Computed values

Compound; Space group; Theory; Lattice constant a [angstrom]; b-axis length [angstrom]; Unit-cell parameter c [angstrom]; Volumetric mass density [g cm⁻³]; Average nearest-neighbor distance ⟨dNN⟩ [angstrom]; β (conventional cell) [degrees]
ordered Cd0.8Hg0.2O; C2/m, No. 12; r2SCAN; 11.17; 3.362; 8.248; 9.017; 2.355; 119.7